## SnZrS2Te2 (P-3m1, no. 164)
HSE06+D3(BJ) results
remark: doubtful: it includes the strain energy of another functional's geometry
formation energy from the elements: -0.8 eV per atom

## Ca3W2N6 (I4/mmm)
PET-MAD-S 1.6 (machine-learned potential) results
formation energy from the elements: -1.1 eV per atom

## CuNi2In (I-4m2)
rMS-RPBEl results
formation energy from the elements: 0.0 eV per atom

## In5NP2As2 (R3m, no. 160)
PBEsol results
formation energy from the elements: 0.0 eV per atom

## AlNiPdHf (P-6m2, no. 187)
SevenNet-0 (machine-learned potential) results
formation energy from the elements: -0.7 eV per atom

## In3Ag7 (C2/m, no. 12)
vdW-DF2 results
remark: doubtful: it includes the strain energy of another functional's geometry
formation energy from the elements: 0.2 eV per atom

## TaZr4C4 (I4/m, no. 87)
RPA@r²SCAN results
formation energy from the elements: -0.9 eV per atom

## In3Ga2P5 (C2)
SCAN results
remark: doubtful: it includes the strain energy of another functional's geometry
formation energy from the elements: -0.4 eV per atom

## PbCoLa (P4/nmm, no. 129)
MACE-MPA-0 (machine-learned potential) results
formation energy from the elements: -0.2 eV per atom

## InZnRh4Sc2 (R-3m, no. 166)
rev-vdW-DF2 results
remark: doubtful: it includes the strain energy of another functional's geometry
formation energy from the elements: -0.8 eV per atom

## CoMoSe4 (P2/c)
PBEsol results
formation energy from the elements: -0.4 eV per atom

## SnInCu2 (Amm2, no. 38)
LDA results
remark: doubtful: it includes the strain energy of another functional's geometry
formation energy from the elements: 0.1 eV per atom

## Li2RuO3 (lithium ruthenate) (C2/m, no. 12), ordering with C2 symmetry, 50% of pairs unlike
r²SCAN results
formation energy from the elements: -1.7 eV per atom

## Ba2SiOSe3 (P21/m)
r²SCAN results
formation energy from the elements: -2.0 eV per atom

## Mg2SiO4 (dimagnesium silicate) (I-42d, no. 122)
PBEsol results
formation energy from the elements: -2.9 eV per atom
experiment: Mg2SiO4 (forsterite, Pnma): formation enthalpy = -520.4 kcal/mol, or -3.224 eV/atom (298 K)

## Ga2ZnHf (P4/mmm, no. 123)
r²SCAN results
formation energy from the elements: -0.4 eV per atom

## Ga5In2As6Sb (R3m, no. 160)
r²SCAN results
formation energy from the elements: -0.4 eV per atom

## AuCuNi2S8 (C2/m, no. 12)
rev-vdW-DF2 results
formation energy from the elements: -0.3 eV per atom

## W4VSi3 (I4/mcm, no. 140)
r²SCAN results
formation energy from the elements: -0.3 eV per atom

## Hf2Ti3W2N7 (R3m, no. 160)
BEEF-vdW results
remark: doubtful: it includes the strain energy of another functional's geometry
formation energy from the elements: -1.1 eV per atom

## Al3InN3Sb (Cm, no. 8)
PBEsol results
formation energy from the elements: -0.6 eV per atom

## PdRu7Ge4 (P-3m1)
optPBE-vdW results
remark: doubtful: it includes the strain energy of another functional's geometry
formation energy from the elements: 0.0 eV per atom

## InSc2S (P63/mmc, no. 194)
PBEsol results
formation energy from the elements: -1.3 eV per atom

## Mg2TaTi3C2 (P3m1, no. 156)
LDA results
remark: doubtful: it includes the strain energy of another functional's geometry
formation energy from the elements: -0.5 eV per atom

## Nb4S6TeSe (Pm, no. 6)
r²SCAN+rVV10 results
remark: doubtful: it includes the strain energy of another functional's geometry
formation energy from the elements: -1.1 eV per atom

## Cu2PbGeO4 (I222, no. 23)
HSE06 results
formation energy from the elements: -1.1 eV per atom

## Ga4CoRuSc3 (P-6, no. 174)
PBEsol results
formation energy from the elements: -0.6 eV per atom

## ScYCs2Te4 (P-3m1, no. 164)
rSCAN results
remark: doubtful: it includes the strain energy of another functional's geometry
formation energy from the elements: -1.5 eV per atom

## Ca2OSe (P4/nmm, no. 129)
SevenNet-l3i5 (machine-learned potential) results
formation energy from the elements: -2.4 eV per atom

## Nb2TiGe (Cmcm, no. 63)
WC results
remark: doubtful: it includes the strain energy of another functional's geometry
formation energy from the elements: -0.3 eV per atom

## HfSc5N6 (C2/m, no. 12)
PET-OMAD-S (machine-learned potential) results
formation energy from the elements: -2.1 eV per atom

## AgNaMnTe2 (F222)
r²SCAN results
remark: doubtful: it includes the strain energy of another functional's geometry
formation energy from the elements: -0.6 eV per atom